Q: What does DFT-r2SCAN give for the Ca2AlVO5(101) surface [Ima2] (remark: may be polar)?
A: The surface energy σ is 1.57 J/m².

Task: estimate the r2SCAN+rVV10 result for the (010) surface of C14H12N4S2F2 [P-1].
Answer: surface energy σ 0.12 J/m²

Task: estimate the DFT-r2SCAN result for the V2Mo2C3(31-1) surface [C2/m].
Answer: surface energy σ 1.77 J/m²

Task: estimate the DFT-r2SCAN result for the (211) surface of Mg2Pt [I4/mcm].
Answer: surface energy σ 1.23 J/m²

Q: What does DFT-r2SCAN give for the (10-2) surface of LiLa2NbO6 [P21/c]?
A: The surface energy σ is 0.94 J/m².

Q: What does DFT-r2SCAN give for the (100) surface of LiCuTe [F-43m]?
A: The surface energy σ is 0.61 J/m².

Task: estimate the DFT-r2SCAN result for the ordered Zr0.5Ti1.5C(0001) surface [P-3m1].
Answer: surface energy σ 1.47 J/m²

Q: What does DFT-r2SCAN give for the Eu2ZnGe3(10-12) surface [P6_3/mmc]?
A: The surface energy σ is 0.95 J/m².

Q: What does DFT-r2SCAN give for the (112) surface of Cu3AsS4 [I-42m]?
A: The surface energy σ is 0.36 J/m².

Task: estimate the r2SCAN+rVV10 result for the Rb2CaCl4(100) surface [I4/mmm].
Answer: surface energy σ 0.24 J/m²

Task: estimate the DFT-r2SCAN result for the Ho2Th(031) surface [Immm].
Answer: surface energy σ 1.07 J/m²

Experimentally, BaF2 (Fm-3m) has a surface energy of 0.28 J/m² (single crystal, solid-vapour).
Q: What does DFT-r2SCAN give for the fluorite-type BaF2(110) surface?
A: The surface energy σ is 0.46 J/m².

Q: What does DFT-r2SCAN give for the V8MoCr2(20-1) surface [C2/m]?
A: The surface energy σ is 2.71 J/m².

Task: estimate the DFT-r2SCAN result for the Na4FeAl3O8(101) surface [P1] (remark: may be polar).
Answer: surface energy σ 1.35 J/m²

Task: estimate the DFT-r2SCAN result for the ZrTa2B6(0001) surface [P6/mmm].
Answer: surface energy σ 2.97 J/m²

Task: estimate the DFT-r2SCAN result for the BaGe7P12(11-23) surface [R-3] (remark: perhaps lowered by a distortion).
Answer: surface energy σ 0.03 J/m²

Task: estimate the r2SCAN+rVV10 result for the Cd3Se2S(01-13) surface [P3m1].
Answer: surface energy σ 0.56 J/m²

Q: What does r2SCAN+rVV10 give for the stannite-type Ag2ZnSnS4(103) surface?
A: The surface energy σ is 0.61 J/m².

Q: What does DFT-r2SCAN give for the PaN(311) surface [Fm-3m]?
A: The surface energy σ is 2.15 J/m².

Q: What does r2SCAN+rVV10 give for the (114) surface of AuInI4 [I-4] (remark: perhaps lowered by a distortion)?
A: The surface energy σ is 0.19 J/m².

Q: What does r2SCAN+rVV10 give for the CdBiP(11-2) surface [C2]?
A: The surface energy σ is 0.52 J/m².

Q: What does DFT-r2SCAN give for the HfZr2Rh3(10-13) surface [P-3m1]?
A: The surface energy σ is 1.62 J/m².

Q: What does DFT-r2SCAN give for the (011) surface of LiIO3 [Pna21]?
A: The surface energy σ is 0.34 J/m².

Task: estimate the DFT-r2SCAN result for the (10-14) surface of MnAl5 [R-3c].
Answer: surface energy σ 1.13 J/m²

Task: estimate the DFT-r2SCAN result for the Sc2Au2Sn(210) surface [P4/mbm].
Answer: surface energy σ 1.23 J/m²

Task: estimate the DFT-r2SCAN result for the Rb3AsS4(411) surface [I-43m] (remark: may be polar).
Answer: surface energy σ 0.33 J/m²

Q: What does DFT-r2SCAN give for the GdGaSn2(131) surface [Cmcm]?
A: The surface energy σ is 0.82 J/m².

Task: estimate the r2SCAN+rVV10 result for the CNS2F5(10-1) surface [P-1].
Answer: surface energy σ 0.10 J/m²

Q: What does DFT-r2SCAN give for the (12-1) surface of CaTb3Mn4O12 [Pm]?
A: The surface energy σ is 1.25 J/m².

Q: What does DFT-r2SCAN give for the Zr7Ir3(10-12) surface [P6_3mc]?
A: The surface energy σ is 1.82 J/m².

Task: estimate the DFT-r2SCAN result for the (10-10) surface of NiAs-type MnSe [P63/mmc].
Answer: surface energy σ 0.60 J/m²

Q: What does DFT-r2SCAN give for the Ta5Ga2C3(0001) surface [R-3m]?
A: The surface energy σ is 2.51 J/m².